{"formula": "4H-SiC", "case": "vacancy–Mg complex (VSi–MgSi), both on k sites of Si, spin moment 0 μB in charge state 0 and 1 μB in charge state -1, metastable in charge state 0", "xc": "DD-r2SCAN", "remark": "the same atoms are lower as another defect; may be a broken-symmetry spin state; such values missed their lab check", "Franck–Condon energy EFC in final charge state 0, from the ground-state geometry of initial charge state -1 [eV]": 0.33, "S (q = 0, from the q = -1 geometry)": 5.5, "energy of the effective phonon mode at charge 0, 1D configuration coordinate for the 0/-1 transition [meV]": 51, "Franck–Condon energy EFC in final charge state -1, from the ground-state geometry of initial charge state 0 [eV]": 0.42, "S (q = -1, from the q = 0 geometry)": 6.4, "energy of the effective phonon mode at charge -1, 1D configuration coordinate for the 0/-1 transition [meV]": 59}
{"formula": "monoclinic HfO₂", "sg": "P2₁/c", "case": "vacancy–C complex (VO–CO), O sites: CN = 4 to Hf, d_avg = 2.20 Å, and CN = 3 to Hf, d_avg = 2.08 Å, M = 0 μB (q = +2), 1 μB (q = +1), metastable at q = +1", "xc": "r2SCAN meta-GGA", "remark": "it has rearranged away from the named sites; one charge is never the lowest (negative U); such values missed their lab check", "Franck–Condon energy EFC in final charge state +2, from the ground-state geometry of initial charge state +1 [eV]": 1.32}
{"formula": "β-Si₃N₄", "sg": "P6₃/m", "case": "H–Ti complex (Hᵢ–Ti_Si), total magnetic moment 1 μB for q = 0 and 0 μB for q = -1, metastable configuration at q = -1", "xc": "DD-r2SCAN", "remark": "a lower electronic state was found; such values missed their lab check", "Franck–Condon energy EFC in final charge state 0, from the ground-state geometry of initial charge state -1 [eV]": 1.19, "S (q = 0, from the q = -1 geometry)": 23, "energy of the effective phonon mode at charge 0, 1D configuration coordinate for the 0/-1 transition [meV]": 47, "Franck–Condon energy EFC in final charge state -1, from the ground-state geometry of initial charge state 0 [eV]": 0.92, "S (q = -1, from the q = 0 geometry)": 18, "energy of the effective phonon mode at charge -1, 1D configuration coordinate for the 0/-1 transition [meV]": 42}
{"formula": "Si", "case": "Si self-interstitial (Siᵢ), spin state with total moment 0 μB for defect charge 0 and 1 μB for defect charge -1", "xc": "HISS", "remark": "such values missed their lab check", "Franck–Condon energy EFC in final charge state 0, from the ground-state geometry of initial charge state -1 [eV]": 0.07, "S (q = 0, from the q = -1 geometry)": 2.8, "energy of the effective phonon mode at charge 0, 1D configuration coordinate for the 0/-1 transition [meV]": 24, "Franck–Condon energy EFC in final charge state -1, from the ground-state geometry of initial charge state 0 [eV]": 0.06, "S (q = -1, from the q = 0 geometry)": 2.7, "energy of the effective phonon mode at charge -1, 1D configuration coordinate for the 0/-1 transition [meV]": 23}
{"formula": "AlN", "case": "substitutional Au impurity at the Al site (AuAl), spin state with total moment 3 μB for defect charge +1 and 2 μB for defect charge 0", "xc": "HSE06 hybrid DFT", "remark": "such values missed their lab check", "Franck–Condon energy EFC in final charge state +1, from the ground-state geometry of initial charge state 0 [eV]": 0.53, "S (q = +1, from the q = 0 geometry)": 15, "energy of the effective phonon mode at charge +1, 1D configuration coordinate for the +1/0 transition [meV]": 25, "Franck–Condon energy EFC in final charge state 0, from the ground-state geometry of initial charge state +1 [eV]": 0.53, "S (q = 0, from the q = +1 geometry)": 15, "energy of the effective phonon mode at charge 0, 1D configuration coordinate for the +1/0 transition [meV]": 26}